Calculated properties

Within G0W0@ωB97X-D3(BJ)//ωB97X-D3(BJ), gaseous BF2Cl (name: chlorodifluoroborane) is found to have a binding energy of occupied level 7 counted down from the HOMO, degenerate levels counted once of 19.5 eV. Within G0W0@ωB97X-D3(BJ)//ωB97X-D3(BJ), gaseous MnCp(CO)(PH3) (name: carbonyl(cyclopentadienyl)(phosphine)manganese) (remark: not checked against measurements; a ground state's spin is unsure) is found to have a binding energy of occupied level 7 counted down from the HOMO, degenerate levels counted once of 8.9 eV, a binding energy of occupied level 8 counted down from the HOMO, degenerate levels counted once of 9.0 eV, a binding energy of occupied level 9 counted down from the HOMO, degenerate levels counted once of 9.4 eV, a binding energy of occupied level 10 counted down from the HOMO, degenerate levels counted once of 11.4 eV, a binding energy of occupied level 11 counted down from the HOMO, degenerate levels counted once of 11.6 eV and a binding energy of occupied level 12 counted down from the HOMO, degenerate levels counted once of 12.8 eV. gaseous Mo(iPrCp) (name: (isopropylcyclopentadienyl)molybdenum) was studied in G0W0@ωB97X-D3(BJ)//ωB97X-D3(BJ) (remark: not checked against measurements), where its binding energy of occupied level 7 counted down from the HOMO, degenerate levels counted once equals 9.2 eV, its binding energy of occupied level 8 counted down from the HOMO, degenerate levels counted once equals 9.5 eV, its binding energy of occupied level 9 counted down from the HOMO, degenerate levels counted once equals 11.7 eV, its binding energy of occupied level 10 counted down from the HOMO, degenerate levels counted once equals 11.7 eV, its binding energy of occupied level 11 counted down from the HOMO, degenerate levels counted once equals 12.0 eV and its binding energy of occupied level 12 counted down from the HOMO, degenerate levels counted once equals 12.9 eV. gaseous AsMe2(NiPr2) (name: (diisopropylamino)dimethylarsine) was studied in G0W0@ωB97X-D3(BJ)//ωB97X-D3(BJ), where its binding energy of occupied level 7 counted down from the HOMO, degenerate levels counted once equals 13.6 eV, its binding energy of occupied level 8 counted down from the HOMO, degenerate levels counted once equals 14.0 eV, its binding energy of occupied level 9 counted down from the HOMO, degenerate levels counted once equals 14.4 eV, its binding energy of occupied level 10 counted down from the HOMO, degenerate levels counted once equals 14.8 eV, its binding energy of occupied level 11 counted down from the HOMO, degenerate levels counted once equals 15.5 eV and its binding energy of occupied level 12 counted down from the HOMO, degenerate levels counted once equals 16.2 eV. Within G0W0@ωB97X-D3(BJ)//ωB97X-D3(BJ), gaseous La(vinyl)Cl2 (name: dichloro(vinyl)lanthanum) (remark: not checked against measurements) is found to have a binding energy of occupied level 7 counted down from the HOMO, degenerate levels counted once of 19.3 eV, a binding energy of occupied level 8 counted down from the HOMO, degenerate levels counted once of 22.8 eV, a binding energy of occupied level 9 counted down from the HOMO, degenerate levels counted once of 23.3 eV, a binding energy of occupied level 10 counted down from the HOMO, degenerate levels counted once of 24.2 eV, a binding energy of occupied level 11 counted down from the HOMO, degenerate levels counted once of 26.8 eV and a binding energy of occupied level 12 counted down from the HOMO, degenerate levels counted once of 27.0 eV. gaseous CH3CHF2 (name: 1,1-difluoroethane) was studied in G0W0@ωB97X-D3(BJ)//ωB97X-D3(BJ), where its binding energy of occupied level 7 counted down from the HOMO, degenerate levels counted once equals 17.7 eV, its binding energy of occupied level 8 counted down from the HOMO, degenerate levels counted once equals 18.8 eV and its binding energy of occupied level 9 counted down from the HOMO, degenerate levels counted once equals 19.1 eV. Within G0W0@ωB97X-D3(BJ)//ωB97X-D3(BJ), gaseous NMe2Pr (name: N,N-dimethylpropylamine) is found to have a binding energy of occupied level 7 counted down from the HOMO, degenerate levels counted once of 14.5 eV, a binding energy of occupied level 8 counted down from the HOMO, degenerate levels counted once of 14.9 eV, a binding energy of occupied level 9 counted down from the HOMO, degenerate levels counted once of 15.6 eV, a binding energy of occupied level 10 counted down from the HOMO, degenerate levels counted once of 16.3 eV and a binding energy of occupied level 11 counted down from the HOMO, degenerate levels counted once of 18.8 eV. gaseous Si(CH2tBu)Cl3 (name: trichloro(neopentyl)silane) was studied in G0W0@ωB97X-D3(BJ)//ωB97X-D3(BJ), where its binding energy of occupied level 7 counted down from the HOMO, degenerate levels counted once equals 12.7 eV, its binding energy of occupied level 8 counted down from the HOMO, degenerate levels counted once equals 13.4 eV, its binding energy of occupied level 9 counted down from the HOMO, degenerate levels counted once equals 14.2 eV, its binding energy of occupied level 10 counted down from the HOMO, degenerate levels counted once equals 14.3 eV, its binding energy of occupied level 11 counted down from the HOMO, degenerate levels counted once equals 14.5 eV and its binding energy of occupied level 12 counted down from the HOMO, degenerate levels counted once equals 14.9 eV. Within G0W0@ωB97X-D3(BJ)//ωB97X-D3(BJ), gaseous MoCpBr2 (name: dibromo(cyclopentadienyl)molybdenum) (remark: not checked against measurements) is found to have a binding energy of occupied level 7 counted down from the HOMO, degenerate levels counted once of 10.3 eV, a binding energy of occupied level 8 counted down from the HOMO, degenerate levels counted once of 10.3 eV, a binding energy of occupied level 9 counted down from the HOMO, degenerate levels counted once of 10.5 eV, a binding energy of occupied level 10 counted down from the HOMO, degenerate levels counted once of 10.7 eV, a binding energy of occupied level 11 counted down from the HOMO, degenerate levels counted once of 10.8 eV and a binding energy of occupied level 12 counted down from the HOMO, degenerate levels counted once of 11.1 eV. Within G0W0@ωB97X-D3(BJ)//ωB97X-D3(BJ), gaseous HfF(OH)2 (name: fluorodihydroxohafnium) (remark: not checked against measurements) is found to have a binding energy of occupied level 7 counted down from the HOMO, degenerate levels counted once of 17.7 eV, a binding energy of occupied level 8 counted down from the HOMO, degenerate levels counted once of 30.2 eV and a binding energy of occupied level 9 counted down from the HOMO, degenerate levels counted once of 34.6 eV. gaseous PdF4 (name: palladium tetrafluoride) was studied in G0W0@ωB97X-D3(BJ)//ωB97X-D3(BJ) (remark: not checked against measurements), where its binding energy of occupied level 7 counted down from the HOMO, degenerate levels counted once equals 15.0 eV, its binding energy of occupied level 8 counted down from the HOMO, degenerate levels counted once equals 15.3 eV, its binding energy of occupied level 9 counted down from the HOMO, degenerate levels counted once equals 16.2 eV, its binding energy of occupied level 10 counted down from the HOMO, degenerate levels counted once equals 16.5 eV, its binding energy of occupied level 11 counted down from the HOMO, degenerate levels counted once equals 18.2 eV and its binding energy of occupied level 12 counted down from the HOMO, degenerate levels counted once equals 18.5 eV. gaseous Mo(CO)5(N2) (name: pentacarbonyl(dinitrogen)molybdenum) was studied in G0W0@ωB97X-D3(BJ)//ωB97X-D3(BJ) (remark: not checked against measurements), where its binding energy of occupied level 7 counted down from the HOMO, degenerate levels counted once equals 15.8 eV, its binding energy of occupied level 8 counted down from the HOMO, degenerate levels counted once equals 16.1 eV, its binding energy of occupied level 9 counted down from the HOMO, degenerate levels counted once equals 16.3 eV, its binding energy of occupied level 10 counted down from the HOMO, degenerate levels counted once equals 17.0 eV, its binding energy of occupied level 11 counted down from the HOMO, degenerate levels counted once equals 18.4 eV and its binding energy of occupied level 12 counted down from the HOMO, degenerate levels counted once equals 18.9 eV.